(100)-oriented tetragonal perovskite BaPbO3 surface, 9.0 Å thick film; PBEsol; ionization energy: 5.98 eV
MgZnBi4O12 (Pm, no. 6); r2SCAN (remark: doubtful); hole effective mass m_h* harmonically averaged over directions: 2.279 m₀
IrPt (R-3m, no. 166), V_Ir^{0}, supercell of 32 atoms, under iridium-rich conditions; PBEsol (remark: doubtful); defect formation energy: 1.45 eV
(0001)-oriented hexagonal VSi2 surface, 10.6 Å thick film; LDA (remark: doubtful: it includes the strain energy of another functional's geometry); surface formation energy: 2.53 J/m^2
Zr, (11-20) slab, ca. 8 Å thick, outermost zirconium exchanged for niobium; WC; vacuum work function: 3.67 eV
W2SeTe3 (Pm, no. 6), V_W^{0} (site 3 of 4), 24-atom simulation cell, with respect to the elemental phases; PET-OMat-S (machine-learned potential) (remark: doubtful: it includes the strain energy of another functional's geometry); defect formation energy: 1.52 eV
(100)-oriented HfSnO4 surface (C2/m, no. 12), 15.8 Å thick film; PBE; conduction band minimum below the vacuum level: 4.30 eV
(11-20)-oriented CdSnSb2 surface (R3m, no. 160), 6.9 Å thick film; PBEsol; vacuum work function: 4.80 eV
HfTaTe4 (P-3m1, no. 164), Bi_Hf, 1 of 4 replaced; MACE-MPA-0 (machine-learned potential) (remark: doubtful: it includes the strain energy of another functional's geometry); substitution energy: 2.97 eV
FeCo8Se3S5 (I4mm, no. 107); PET-OMat-S (machine-learned potential); heat of formation: -0.33 eV per atom
(100)-oriented D023 HfAl3 surface, 5.9 Å thick film; LDA; vacuum work function: 4.55 eV
Zr4CN3 (P4/mmm, no. 123), V_N^{0} (site 2 of 2), +2.4% biaxial (001) strain, 32-atom supercell, elemental reference states; LDA (remark: doubtful); defect formation energy: 3.84 eV
(100)-oriented monoclinic AlGaO3 surface, 20.9 Å thick film; PBEsol (remark: doubtful: it includes the strain energy of another functional's geometry); surface formation energy: 0.98 J/m^2
(11-20)-oriented Ca2N surface (R-3m, no. 166), 10.7 Å thick film; WC (remark: doubtful: it includes the strain energy of another functional's geometry); surface formation energy: 0.88 J/m^2
(110)-oriented MnZn surface (Pm-3m, no. 221), 6.2 Å thick film; PBEsol; net magnetization: 1.66 μ_B/atom
HZn2AsO5 (P-1, no. 2); PBEsol; calculated band gap E_g: 2.45 eV
high-temperature tetragonal NbPO5; HSE06; calculated maximum gap around the Fermi energy: 4.826 eV; calculated gap between the highest occupied and lowest unoccupied levels: 4.826 eV
(0001)-oriented hcp Pb surface (P63/mmc, no. 194), 8.8 Å thick film; LDA; surface formation energy: 0.54 J/m^2 [experiment: Pb (Fm-3m): mean surface energy 0.62 J/m² (high temperature, near melting point)]
(11-20)-oriented Al2NP surface (P3m1, no. 156), 3.5 Å thick film; r2SCAN; calculated minimum direct energy gap: 3.158 eV
MnP (Pnma, no. 62), Mn_P^{0}, periodic cell with 32 atoms; PBEsol (remark: doubtful); average outward displacement of the defect's nearest neighbors: 0.012 Å; maximum host-atom displacement: 0.129 Å
LiYHfZr (P3m1, no. 156), V_Li^{0}, periodic cell with 36 atoms; PBEsol; average outward displacement of the defect's nearest neighbors: -0.008 Å; maximum host-atom displacement: 0.158 Å
orthorhombic LiGaSe2, I_Se (site 1 of 2), 1 of 16 replaced; PBEsol; lattice parameter a: 7.059 Å; cell parameter along the b axis: 8.277 Å; length of lattice vector c: 6.606 Å; mean distance between the dopant and its 4 nearest neighbours: 2.804 Å; change in average atomic volume: 2.957 %
SnGe5N8 (R-3m), O substituting for N (next to 4 Ge), 1 in 16; PBEsol; substitution energy: -1.46 eV
SnPtS2Se2 (C2/m), sheet, 1 layer; LDA; ionization energy: 6.13 eV
ScBAs2 (Cm), Cd substituting for Sc (12-fold site), 1 in 9; PBE; average DOS within approximately ±0.4 eV of the Fermi level: 0.285 states/eV per atom
(010)-oriented Be3Zn3S4Se2 surface (Cm, no. 8), 16.8 Å thick film; HSE06@PBE; calculated band gap E_g: 3.73 eV
Al2AsSb (P3m1, no. 156); PBEsol; heat of formation: -0.23 eV per atom
HfO2 (P42/nmc); HSE06@PBE; calculated band gap E_g: 6.47 eV [experiment: HfO2 (phase not stated): band gap 5.5 eV (bulk)]
(010)-oriented Si2GeN4 surface (P21/m, no. 11), 4.4 Å thick film; HSE06@PBE; conduction band minimum below the vacuum level: 4.86 eV
Cs4SnTe3S (R3m, no. 160); HSE06 (remark: doubtful: it includes the strain energy of another functional's geometry); energy of mixing ΔE_mix (reference states: Cs4SnS4 and Cs4SnTe4, both in space group P-43m): 14.09 meV atom⁻¹
(100)-oriented PtNiGeSi surface (P21, no. 4), 14.6 Å thick film; r2SCAN (remark: doubtful: it includes the strain energy of another functional's geometry); surface formation energy: 0.69 J/m^2
(110)-oriented Fe4Ni surface (I4/m, no. 87), 13.5 Å thick film; PBE; ⟨d_NN⟩: 2.449 Å; slab thickness between the outermost nuclei: 12.44 Å; smallest interatomic separation: 2.418 Å